## clean Ru(0001), reaction [S]* + Ru(tmm)(CO)3 → [S]Ru(tmm)(CO)2* + CO (Ru(tmm)(CO)3 = tricarbonyl(trimethylenemethane)ruthenium) at a full inhibitor layer of benzenethiol (bound by PhSH → C6H5* + S* + ½ H2; 1.9 per nm²), A = 1.57 nm², P = 10 Pa
transition-state theory on rev-vdW-DF2//r2SCAN+rVV10 results
remark: not checked against measurements; an unconfirmed saddle; with estimated vibrations
lg(r_net / s⁻¹) per site, competing pathways excluded, T = 150 °C: -13.1
lg(r_net / s⁻¹) per site, competing pathways excluded, T = 250 °C: -10.9
lg(r_net / s⁻¹) per site, competing pathways excluded, T = 350 °C: -9.3

## amorphous HfO2 surface bearing 6.7 OH groups per nm², reaction [C5H7O2]* + Ru(tmm)(CO)3 → [C5H7O2]Ru(tmm)(CO)2* + CO (Ru(tmm)(CO)3 = tricarbonyl(trimethylenemethane)ruthenium) at a full inhibitor layer of acetylacetone (enol) (bound by Hacac + OH* → C5H7O2* + H2O; 3.3 per nm²), less one molecule per cell,, A = 1.19 nm², P = 10 Pa
transition-state theory on r2SCAN+rVV10 results
remark: not checked against measurements; an unconfirmed saddle; one patch of a glass that a learned potential made; with estimated vibrations
lg(r_net / s⁻¹) per site, competing pathways excluded, T = 150 °C: -20.7
lg(r_net / s⁻¹) per site, competing pathways excluded, T = 250 °C: -16.9
lg(r_net / s⁻¹) per site, competing pathways excluded, T = 350 °C: -14.2

## amorphous SiO2 surface bearing 4.1 OH groups per nm², reaction O-H* + Ru(EtCp)2 → O-Ru(EtCp)* + EtCpH (Ru(EtCp)2 = bis(ethylcyclopentadienyl)ruthenium) at a full inhibitor layer of butanoic acid (bound by nPrCOOH + OH* → C4H7O2* + H2O; 3.4 per nm²), A = 1.45 nm², P = 10 Pa
transition-state theory on optB88-vdW//r2SCAN+rVV10 results
remark: not checked against measurements; a higher saddle may lie on the way; one patch of a glass that a learned potential made; the slab has a lower form; with estimated vibrations
lg(r_net / s⁻¹) per site, competing pathways excluded, T = 150 °C: -37.2
lg(r_net / s⁻¹) per site, competing pathways excluded, T = 250 °C: -30.7
lg(r_net / s⁻¹) per site, competing pathways excluded, T = 350 °C: -26.3

## amorphous Al2O3 with 7.2 OH per nm², reaction C2H5S2* + H* → ethanedithiol at a full inhibitor layer of 1,2-ethanedithiol (bound by ethanedithiol + OH* → C2H5S2* + H2O; 2.7 per nm²), 1.11 nm² cell
transition-state theory on ωB97M-V//r2SCAN+rVV10 results
remark: r2SCAN+rVV10 missed its lab check on layers' densities and losses; one patch of a glass that a learned potential made; the loss may only thin the layer; the reference surface relaxed to a lower form; the slab has a lower form
lg(r_net / s⁻¹) per site, competing pathways excluded, T = 150 °C: 4.9
lg(r_net / s⁻¹) per site, competing pathways excluded, T = 250 °C: 7.3
lg(r_net / s⁻¹) per site, competing pathways excluded, T = 350 °C: 8.9
lg(r_net / s⁻¹) per site, competing pathways excluded, T = 450 °C: 10.0

## amorphous Si3N4, surface groups: 4.3 NH2/nm² + 4.3 NH/nm², reaction N-H* + Hf(OtBu)4 → N-Hf(OtBu)3* + tBuOH (Hf(OtBu)4 = tetrakis(tert-butoxo)hafnium) at a full inhibitor layer of acetic acid (bound by AcOH + NH2* → C2H3O2* + NH3; 4.3 per nm²), less one molecule per cell,, A = 1.16 nm², P = 10 Pa
transition-state theory on r2SCAN+rVV10 results
remark: not checked against measurements; crowded by its periodic images; its edge-sharing tetrahedra may be unusually reactive; one patch of a glass that a learned potential made; the slab has a lower form; with estimated vibrations
lg(r_net / s⁻¹) per site, competing pathways excluded, T = 150 °C: -19.5
lg(r_net / s⁻¹) per site, competing pathways excluded, T = 250 °C: -17.3
lg(r_net / s⁻¹) per site, competing pathways excluded, T = 350 °C: -15.7

## clean Cu(111), reaction Ru(EtCp)2 → Ru(EtCp)* + EtCp* (Ru(EtCp)2 = bis(ethylcyclopentadienyl)ruthenium) at a full inhibitor layer of butylphosphonic acid (bound by BuPO3H2 → PC4H10O3* + ½ H2; 5.4 per nm²), A = 1.48 nm², P = 10 Pa
transition-state theory on r2SCAN+rVV10 results
remark: not checked against measurements; a surface atom is drawn up, over an unknown barrier; from a constrained structure, not a true saddle; the final products' energy is unknown; with estimated vibrations
lg(r_net / s⁻¹) per site, competing pathways excluded, T = 150 °C: -50.9
lg(r_net / s⁻¹) per site, competing pathways excluded, T = 250 °C: -41.3
lg(r_net / s⁻¹) per site, competing pathways excluded, T = 350 °C: -34.7

## bare Mo(110), reaction SiMe2(NMe2)2 → C6H17N2Si* + H* (by C-H scission; SiMe2(NMe2)2 = bis(dimethylamino)dimethylsilane), 1.12 nm² cell, gas at 10 Pa
transition-state theory on r2SCAN+rVV10 results
remark: this method missed its lab check on sticking probabilities; assumes that the H is carried off; crowded by its periodic images; with estimated vibrations
lg(r_net / s⁻¹) per site, competing pathways excluded, T = 150 °C: 4.3
lg(r_net / s⁻¹) per site, competing pathways excluded, T = 250 °C: 4.3
lg(r_net / s⁻¹) per site, competing pathways excluded, T = 350 °C: 4.2
lg(r_net / s⁻¹) per site, competing pathways excluded, T = 450 °C: 4.2

## clean W(110), reaction AlMe2(OiPr) → AlC4H10O* + CH3* (AlMe2(OiPr) = isopropoxodimethylaluminium), A = 1.13 nm², P = 10 Pa
transition-state theory on optB88-vdW//r2SCAN+rVV10 results
remark: r2SCAN+rVV10 missed its lab check on sticking probabilities; an unconfirmed saddle; the product can fall back, so it assumes a further step that takes 1 s; with estimated vibrations
lg(r_net / s⁻¹) per site, competing pathways excluded, T = 150 °C: 3.7
lg(r_net / s⁻¹) per site, competing pathways excluded, T = 250 °C: 3.0
lg(r_net / s⁻¹) per site, competing pathways excluded, T = 350 °C: 2.6
lg(r_net / s⁻¹) per site, competing pathways excluded, T = 450 °C: 2.2

## Cu2O(100) surface bearing 5.6 bridging OH groups per nm², representing the native oxide of copper, reaction O-[C3H9Si]* + HfCl4 → O-HfCl3* + [C3H9Si]Cl at a full inhibitor layer of (dimethylamino)trimethylsilane (bound by SiMe3(NMe2) + H* → SiC3H9* + C2H7N; 2.8 per nm²), A = 1.43 nm², P = 10 Pa
transition-state theory on HSE06-D3(BJ)//r2SCAN+rVV10 results
remark: not checked against measurements; other bonds change too; with estimated vibrations
lg(r_net / s⁻¹) per site, competing pathways excluded, T = 150 °C: -25.1
lg(r_net / s⁻¹) per site, competing pathways excluded, T = 250 °C: -20.6
lg(r_net / s⁻¹) per site, competing pathways excluded, T = 350 °C: -17.6

## clean (100)-oriented TiN surface, reaction [C4H7O]* + MoO2Cl2 → Cl* + [C4H7O]MoO2Cl* at a full inhibitor layer of butanal (bound by butanal → C4H7O* + ½ H2; 5.6 per nm²), A = 1.78 nm², P = 10 Pa
transition-state theory on optB88-vdW//r2SCAN+rVV10 results
remark: not checked against measurements; from a constrained structure, not a true saddle; its electronic state is in doubt; the product can fall back, so it assumes a further step that takes 1 s; the top may be a constrained point on the way into the layer; with estimated vibrations
lg(r_net / s⁻¹) per site, competing pathways excluded, T = 250 °C: -5.9
lg(r_net / s⁻¹) per site, competing pathways excluded, T = 400 °C: -4.9
lg(r_net / s⁻¹) per site, competing pathways excluded, T = 550 °C: -6.2

## amorphous Ta2O5 surface bearing 4.7 OH groups per nm², reaction O-H* + Ru(tmm)(CO)3 → O-Ru(CO)3(tmm·H)* (Ru(tmm)(CO)3 = tricarbonyl(trimethylenemethane)ruthenium), A = 1.27 nm², P = 10 Pa
transition-state theory on rev-vdW-DF2//r2SCAN+rVV10 results
remark: this method missed its lab check on sticking probabilities; a lower path may exist; one patch of a glass that a learned potential made; the product can fall back, so it assumes a further step that takes 1 s; the slab has a lower form
lg(r_net / s⁻¹) per site, competing pathways excluded, T = 150 °C: -7.2
lg(r_net / s⁻¹) per site, competing pathways excluded, T = 250 °C: -8.6
lg(r_net / s⁻¹) per site, competing pathways excluded, T = 350 °C: -9.5
lg(r_net / s⁻¹) per site, competing pathways excluded, T = 450 °C: -10.1